{"formula": "Sn₂LiNaBr₃Cl₃", "sg": "R3", "xc": "r²SCAN+rVV10", "formation energy [eV/atom]": -1.37}
{"formula": "NbTa₂B₂", "sg": "Cmmm", "xc": "r2SCAN meta-GGA", "root-mean-square Fermi velocity [10⁵ m/s]": 6.38, "plasma frequency along a [eV]": 4.18, "plasma frequency along b [eV]": 4.13, "plasma frequency along c [eV]": 5.39}